DFT results

radium indium phosphide (RaInP) (Pnma) | r²SCAN+rVV10 | real dielectric function ε<sub>1</sub>(633 nm) 14 | imaginary part of the dielectric function at 633 nm 11
scandium vanadium oxide (Sc<sub>3</sub>VO) (P4/mmm) | DFT (r2SCAN) | real dielectric function ε<sub>1</sub>(633 nm) 3.4 | imaginary part of the dielectric function at 633 nm 15
CuSbSe (Pnma) | DFT (r2SCAN) | real dielectric function ε<sub>1</sub>(633 nm) 11 | imaginary part of the dielectric function at 633 nm 11
Mg-Ir-Zn compound Mg<sub>4</sub>IrZn (I4/mcm) | DFT (r2SCAN) | real dielectric function ε<sub>1</sub>(633 nm) -8.0 | imaginary part of the dielectric function at 633 nm 14
yttrium magnesium carbide (Y<sub>3</sub>MgC<sub>3</sub>) (Pmma) | r²SCAN+rVV10 | real dielectric function ε<sub>1</sub>(633 nm) 0.96 | imaginary part of the dielectric function at 633 nm 7.5
Ca-La-Mg compound CaLaMg<sub>4</sub> (Imm2) | DFT (r2SCAN) | real dielectric function ε<sub>1</sub>(633 nm) -12 | imaginary part of the dielectric function at 633 nm 11
Mg-Ag-In compound Mg<sub>6</sub>Ag<sub>10</sub>In (P-31m) | DFT (r2SCAN) | real dielectric function ε<sub>1</sub>(633 nm) -14 | imaginary part of the dielectric function at 633 nm 12
La<sub>4</sub>P<sub>3</sub>F (Cmmm) | r²SCAN+rVV10 | real dielectric function ε<sub>1</sub>(633 nm) 5.8 | imaginary part of the dielectric function at 633 nm 3.1
La-Pt-Ga compound La<sub>4</sub>Pt<sub>2</sub>Ga<sub>5</sub> (P2/m) | DFT (r2SCAN) | real dielectric function ε<sub>1</sub>(633 nm) -7.3 | imaginary part of the dielectric function at 633 nm 16
Sc-Ru-Zn compound ScRuZn<sub>4</sub> (F-43m) | DFT (r2SCAN) | real dielectric function ε<sub>1</sub>(633 nm) 34 | imaginary part of the dielectric function at 633 nm 16
Sr-Rh-Zn-Ga compound SrRhZn<sub>2</sub>Ga (P4/mmm) | DFT (r2SCAN) | real dielectric function ε<sub>1</sub>(633 nm) 9.5 | imaginary part of the dielectric function at 633 nm 12
Y-Cu-Zn compound Y<sub>2</sub>Cu<sub>5</sub>Zn<sub>5</sub> (Pmmm) | DFT (r2SCAN) | real dielectric function ε<sub>1</sub>(633 nm) -13 | imaginary part of the dielectric function at 633 nm 8.1
Ni-Au-Ga compound NiAuGa (C2/m) | DFT (r2SCAN) | real dielectric function ε<sub>1</sub>(633 nm) -10 | imaginary part of the dielectric function at 633 nm 18
NiCuAuZn (Pmmm) | DFT (r2SCAN) | real dielectric function ε<sub>1</sub>(633 nm) -5.2 | imaginary part of the dielectric function at 633 nm 24
Mg-Zr-Rh compound Mg<sub>2</sub>ZrRh<sub>3</sub> (P4/mmm) | DFT (r2SCAN) | real dielectric function ε<sub>1</sub>(633 nm) -3.3 | imaginary part of the dielectric function at 633 nm 16
Sr-Au compound SrAu<sub>5</sub> (R32) | DFT (r2SCAN) | real dielectric function ε<sub>1</sub>(633 nm) -11 | imaginary part of the dielectric function at 633 nm 12
Ba-Sr-Al compound BaSrAl (I4mm) | DFT (r2SCAN) | real dielectric function ε<sub>1</sub>(633 nm) -5.5 | imaginary part of the dielectric function at 633 nm 9.4
Mg-Cu-Zn compound Mg<sub>8</sub>CuZn<sub>2</sub> (C2/m) | DFT (r2SCAN) | real dielectric function ε<sub>1</sub>(633 nm) -30 | imaginary part of the dielectric function at 633 nm 21
Zr-Cu-Al compound Zr<sub>2</sub>CuAl (P4/mmm) | DFT (r2SCAN) | real dielectric function ε<sub>1</sub>(633 nm) -6.0 | imaginary part of the dielectric function at 633 nm 20
La<sub>8</sub>SiAs<sub>3</sub>Te<sub>4</sub> (R-3m) | r²SCAN+rVV10 | real dielectric function ε<sub>1</sub>(633 nm) 6.4 | imaginary part of the dielectric function at 633 nm 3.7
calcium tin germanide (Ca<sub>2</sub>SnGe<sub>2</sub>) (P4/mbm) | DFT (r2SCAN) | real dielectric function ε<sub>1</sub>(633 nm) -3.0 | imaginary part of the dielectric function at 633 nm 26
Nb2Au3 (I4/mmm) | DFT (r2SCAN) | real dielectric function ε<sub>1</sub>(633 nm) -5.8 | imaginary part of the dielectric function at 633 nm 15
FeNiP (I-4m2) | DFT (r2SCAN) | real dielectric function ε<sub>1</sub>(633 nm) -0.95 | imaginary part of the dielectric function at 633 nm 21
zirconium rhodium phosphide (Zr<sub>3</sub>Rh<sub>4</sub>P<sub>4</sub>) (Immm) | DFT (r2SCAN) | real dielectric function ε<sub>1</sub>(633 nm) 11 | imaginary part of the dielectric function at 633 nm 22
Ag-Au-Ga compound AgAu<sub>8</sub>Ga<sub>2</sub> (C2/m) | DFT (r2SCAN) | real dielectric function ε<sub>1</sub>(633 nm) -19 | imaginary part of the dielectric function at 633 nm 13
Y<sub>2</sub>Ir<sub>2</sub>Si<sub>2</sub>C (C2/m) | DFT (r2SCAN) | real dielectric function ε<sub>1</sub>(633 nm) 2.0 | imaginary part of the dielectric function at 633 nm 11
V<sub>4</sub>GeC<sub>2</sub> (R-3m) | DFT (r2SCAN) | real dielectric function ε<sub>1</sub>(633 nm) -1.1 | imaginary part of the dielectric function at 633 nm 31
Y-Ni-Zn compound Y<sub>3</sub>Ni<sub>7</sub>Zn<sub>2</sub> (R-3m) | DFT (r2SCAN) | real dielectric function ε<sub>1</sub>(633 nm) -8.5 | imaginary part of the dielectric function at 633 nm 21
strontium copper arsenide (Sr<sub>2</sub>Cu<sub>6</sub>As<sub>3</sub>) (P-62m) | DFT (r2SCAN) | real dielectric function ε<sub>1</sub>(633 nm) 7.4 | imaginary part of the dielectric function at 633 nm 13
Zr-Ru-Rh-In compound ZrRuRhIn (F-43m) | DFT (r2SCAN) | real dielectric function ε<sub>1</sub>(633 nm) 3.6 | imaginary part of the dielectric function at 633 nm 19
MgMnNi4 (F-43m, cubic) | DFT (r2SCAN) | real dielectric function ε<sub>1</sub>(633 nm) -9.6 | imaginary part of the dielectric function at 633 nm 17
LaY2Zn4Si4 (Immm) | DFT (r2SCAN) | real dielectric function ε<sub>1</sub>(633 nm) 3.9 | imaginary part of the dielectric function at 633 nm 18